- N on Si's site with added H near the interface of Si4O5N2 on Si(001), 2.1 Å into the Si from interface 1: r²SCAN (remark: one site in one model; includes a wider rearrangement of the stack; the defect moves or rebonds away from this site; its rebonding leaves an atom further out short of a bond; its depth differs with its charge; not checked against measurements) E_bind of H (isolated-atom reference, positive = stable against loss of the atom), same charge -1 with and without the atom 2.16 eV
- N on O's site with added H near the interface of amorphous SiO2 on amorphous InGaZnO4 (model 2), 3.5 Å into the amorphous InGaZnO4 from interface 2: HISS (remark: one site in one model; includes a wider rearrangement of the stack; an unsure charge correction; its depth differs with its charge; the passivant doesn't stay bonded at the defect; not checked against measurements) E_bind of H (isolated-atom reference, positive = stable against loss of the atom), same charge +5 with and without the atom 3.87 eV, E_bind of H (isolated-atom reference, positive = stable against loss of the atom), same charge +4 with and without the atom 4.05 eV, E_bind of H (isolated-atom reference, positive = stable against loss of the atom), EF at the amorphous InGaZnO₄ VBM 5.33 eV
- N_O-H complex near the a-HfO₂/a-InGaZn₄O₇ interface, 0.5 Å into the amorphous InGaZn4O7 from interface 1: r²SCAN (remark: one site in one model; the defect moves or rebonds away from this site; its depth differs with its charge; the passivant doesn't stay bonded at the defect; includes a wider rearrangement of the stack; not checked against measurements) E_bind of H (isolated-atom reference, positive = stable against loss of the atom), EF at the amorphous InGaZn₄O₇ VBM 3.75 eV
- a Si dangling bond (backed by three N) with added H near the interface of Si3N4 on the polar faces of GaN, 5.1 Å into the amorphous Si3N4 from interface 2, the N face, (000-1), of GaN against Si3N4: HSE (remark: one site in one model; a lower structure may be missing; a form with H as a separate proton is probably lower; not checked against measurements) E_bind of H (isolated-atom reference, positive = stable against loss of the atom), same charge 0 with and without the atom 4.00 eV, binding energy of H in the p-type limit (EF at the GaN VBM, free-atom reference, positive if bound) 2.40 eV
- (V_N + H) near the interface of GaN(0001) with overlying Al₂O₃, 0.9 Å into the GaN from interface 2, the N face, (000-1), of GaN against Al2O3: HISS (remark: one site in one model; not checked against measurements) E_bind of H (isolated-atom reference, positive = stable against loss of the atom), same charge 0 with and without the atom 2.43 eV
- substitutional N on the Si site with added H near the Si₃N₄/Si(001) interface, 2.1 Å into the Si from interface 1: r²SCAN (remark: one site in one model; includes a wider rearrangement of the stack; its depth differs with its charge; not checked against measurements) E_bind of H (isolated-atom reference, positive = stable against loss of the atom), same charge -1 with and without the atom 2.94 eV
- an O vacancy with added H near the interface of SiO2 on Si0.75Ge0.25(001) strained to Si, 5.6 Å into the amorphous SiO2 from interface 1: r²SCAN (remark: one site in one model; not checked against measurements) E_bind of H (isolated-atom reference, positive = stable against loss of the atom), same charge 0 with and without the atom 1.81 eV, binding energy of H in the p-type limit (EF at the Si₀.₇₅Ge₀.₂₅ VBM, free-atom reference, positive if bound) 1.99 eV, energy gain on capture of a neutral H atom from vacuum (Fermi level at the centre of the Si₀.₇₅Ge₀.₂₅ gap, positive if exothermic) 1.81 eV, H binding energy Eb (free-atom reference, positive if bound, EF at the Si₀.₇₅Ge₀.₂₅ CBM) 1.81 eV
- a Ga dangling bond (backed by three N) with added H near the interface of SiO2 on the polar faces of GaN, 0.6 Å into the GaN from interface 1, the Ga face, (0001), of GaN against SiO2: r²SCAN (remark: one site in one model; a lower structure may be missing; not checked against measurements) energy gain on capture of a neutral H atom from vacuum (Fermi level at the centre of the GaN gap, positive if exothermic) 2.28 eV, H binding energy Eb (free-atom reference, positive if bound, EF at the GaN CBM) 3.34 eV
- V_O–H complex near the a-HfO₂/a-In₃GaZn₂O₈ interface, 0.1 Å into the amorphous HfO2 from interface 1: r²SCAN (remark: one site in one model; the defect moves or rebonds away from this site; a lower structure may be missing; the passivant doesn't stay bonded at the defect; includes a wider rearrangement of the stack; not checked against measurements) E_bind of H (isolated-atom reference, positive = stable against loss of the atom), same charge +2 with and without the atom 0.09 eV
- H-decorated O vacancy near the Al₂O₃ interface on the Ga-terminated GaAs(001) surface, 0.1 Å into the amorphous Al2O3 from interface 1, the upper cation-terminated (001) face of GaAs against Al2O3: HISS (remark: one site in one model; includes a wider rearrangement of the stack; not checked against measurements) E_bind of H (isolated-atom reference, positive = stable against loss of the atom), same charge +1 with and without the atom 1.97 eV, E_bind of H (isolated-atom reference, positive = stable against loss of the atom), same charge 0 with and without the atom 1.58 eV, H binding energy Eb (free-atom reference, positive if bound, EF at the GaAs CBM) 2.34 eV
- an O vacancy with added H near the interface of amorphous Al2O3 on β-Ga2O3(-201), 0.7 Å into the amorphous Al2O3 from interface 2: r²SCAN (remark: one site in one model; a lower structure may be missing; the passivant doesn't stay bonded at the defect; its depth differs with its charge; not checked against measurements) binding energy (positive if bound) relative to a free H atom (Fermi level at the VBM of β-Ga2O3) 5.55 eV, binding energy (positive if bound) relative to a free H atom (Fermi level at mid-gap of β-Ga2O3) 4.04 eV
- Ga dangling bond with N_3 back-bonding and an added H, near the Si₃N₄/Al₀.₂₅Ga₀.₇₅N interface on the polar faces, 0.6 Å into the Al0.25Ga0.75N from interface 1, the metal face, (0001), of Al0.25Ga0.75N against Si3N4: HSE (remark: one site in one model; the defect moves or rebonds away from this site; a lower structure may be missing; not checked against measurements) H binding energy Eb (free-atom reference, positive if bound, EF at the Al₀.₂₅Ga₀.₇₅N CBM) 2.19 eV